First-principles data

* rutile GeO2 in P42/mnm, Ag(Ge), most stable geometry for each charge state: DD-r2SCAN (remark: the supercell may bias an open shell's anisotropy; not checked against measurements) lowest principal elastic dipole moment at charge 0 (positive sign: defect expands the lattice) 9.3 eV, intermediate principal elastic dipole component, charge 0 (sign convention: positive = expansive) 13.5 eV, largest eigenvalue of the defect force-dipole tensor at charge 0 (positive when the defect expands the lattice) 16.9 eV
* 4H-SiC in P63mc, Be(C), most stable geometry for each charge state: r2SCAN meta-GGA (remark: not checked against measurements) lowest principal elastic dipole moment at charge -1 and E_F = E_v (positive sign: defect expands the lattice) 6.6 eV, middle eigenvalue of the elastic dipole tensor, charge state -1, E_F at the valence band maximum (positive for lattice expansion) 15.7 eV, elastic dipole tensor, max. principal value (q = -1, E_F at VBM, > 0 for expansion) 19.7 eV
* α-Al2O3, Ru(i), most stable geometry for each charge state: r2SCAN meta-GGA (remark: not checked against measurements) lowest principal elastic dipole moment at charge +2 and E_F = E_v (positive sign: defect expands the lattice) 17.2 eV, middle eigenvalue of the elastic dipole tensor, charge state +2, E_F at the valence band maximum (positive for lattice expansion) 17.2 eV, elastic dipole tensor, max. principal value (q = +2, E_F at VBM, > 0 for expansion) 40.8 eV
* ZnO, P(O), most stable geometry for each charge state: DD-r2SCAN (remark: not checked against measurements) lowest principal elastic dipole moment at charge 0 (positive sign: defect expands the lattice) 11.2 eV, intermediate principal elastic dipole component, charge 0 (sign convention: positive = expansive) 14.2 eV, largest eigenvalue of the defect force-dipole tensor at charge 0 (positive when the defect expands the lattice) 14.7 eV